Simulation summary

With DD-PBE0 on HSE06 geometries, we obtain for a substitutional sulfur dopant adjacent to a substitutional arsenic dopant in diamond cubic Si (charge 0, spin 1/2, about Cs symmetry, nucleus: As with 3 Si at 2.37 Å, part of the defect, 4.01 Å from the atom with the most spin) (remark: the cell is far too small for this state; rough, as it's sensitive to the k-mesh; the isotropic part lacks core polarization) an isotropic hyperfine coupling to arsenic-75 of 115 MHz and an axial component T of the As-75 hyperfine tensor (A∥ = a_iso + 2T) of 0.42 MHz. With PBEsol on HSE06 geometries, we obtain for osmium at the gallium position in zinc-blende GaAs (charge 0, spin 1/2, about C3v symmetry, nucleus: As with 4 Ga at 2.45 to 2.46 Å, 6.24 Å from the atom with the most spin, mean of 3 alike) (remark: sensitive to the k-mesh; the isotropic part lacks core polarization; in a test radical the isotropic part was over 25% off the all-electron value) an isotropic hyperfine coupling to arsenic-75 of 86.2 MHz and an axial component T of the As-75 hyperfine tensor (A∥ = a_iso + 2T) of 5.60 MHz. With r2SCAN on HSE06 geometries, we obtain for a substitutional beryllium dopant adjacent to a substitutional arsenic dopant in diamond (C) (charge 0, spin 1/2, about C3v symmetry, nucleus: As with 3 C at 1.80 Å and 1 Be at 1.89 Å, part of the defect and with the most spin) (remark: the isotropic part lacks core polarization; in a test radical the isotropic part was over 25% off the all-electron value) an isotropic hyperfine coupling to arsenic-75 of 1531 MHz and an axial component T of the As-75 hyperfine tensor (A∥ = a_iso + 2T) of 118 MHz. Calculations on As on Si's site next to Ga on Si's site in α-quartz SiO2 [P3221] (charge -1, spin 1/2, about C1 symmetry, nucleus: As with 4 O at 1.69 to 1.88 Å, part of the defect and with the most spin) with DD-PBE0 on HSE06 geometries (remark: this charge is never the stable one; the isotropic part lacks core polarization) yield an isotropic hyperfine coupling to arsenic-75 of 4134 MHz and an axial component T of the As-75 hyperfine tensor (A∥ = a_iso + 2T) of 101 MHz. Calculations on As on Ge's site next to a vacancy of Ge in diamond-cubic Ge [Fd-3m] (at the measured lattice, charge -2, spin 1/2, about Cs symmetry, nucleus: As with 3 Ge at 2.47 to 2.48 Å, part of the defect, 3.52 Å from the atom with the most spin) with DD-PBE0 on HSE06 geometries (remark: probably depends on the cell's size; sensitive to the k-mesh; the isotropic part lacks core polarization) yield an isotropic hyperfine coupling to arsenic-75 of -6.51 MHz and an axial component T of the As-75 hyperfine tensor (A∥ = a_iso + 2T) of 0.98 MHz.